Calculated properties

G0W0@ωB97X-D3(BJ)//ωB97X-D3(BJ) run on gaseous Ni(C2Me2)(CO)3, name: (2-butyne)tricarbonylnickel (remark: not checked against measurements) finished: binding energy of the occupied level numbered 1 from the HOMO, degenerate sets counted once = 7.5 eV, binding energy of the occupied level numbered 2 from the HOMO, degenerate sets counted once = 7.8 eV, binding energy of the occupied level numbered 3 from the HOMO, degenerate sets counted once = 8.7 eV, binding energy of the occupied level numbered 4 from the HOMO, degenerate sets counted once = 8.8 eV, binding energy of the occupied level numbered 5 from the HOMO, degenerate sets counted once = 10.2 eV, binding energy of the occupied level numbered 6 from the HOMO, degenerate sets counted once = 10.8 eV
ωB97M-V/C-PCM//B3LYP-D4 run on H3O⁺-promoted acid hydrolysis of the Si-Cl bond of the halogen-etched Si model cluster Si(SiH3)3-Cl in water, associative attack at 1 molar etchant, with 2 more water molecules included explicitly (remark: this method missed its lab check; no saddle was found, so a constrained structure stands in for it; probably too high, as the hydronium must stay beside the bond) finished: activation free energy from the separated reactants to the first transition state (Si–O bond formation) at 25 °C = 91.9 kJ/mol, G(TS2) − G(separated reactants) for Si–Cl bond breaking with H transfer at 25 °C = 95.2 kJ/mol
ωB97M-V/C-PCM//B3LYP-D4 run on the aqueous cleavage of the B-O bond of BF2-OSi(OH)3 (a cluster model of borosilicate glass) by HO2⁻ (keeping its O-O bond), 3 further explicit waters, etchant at 1 mol/L, associative path (remark: this method missed its lab check; in ωB97M-V/SMD it lies below a neighboring minimum, so is no barrier from that side) finished: ΔG(separated reactants → TS2) at 25 °C (H transfer) = -49.5 kJ/mol
r²SCAN-D4//ωB97X-D3(BJ) run on reactant complex (RC) for the abstraction Si(OCH3)4(g) + Br(g) → Si(OCH2)(OCH3)3(g) + HBr(g), doublet state (remark: not checked against measurements) finished: relative enthalpy at 298 K (vs. separated reactants) = -23.2 kJ/mol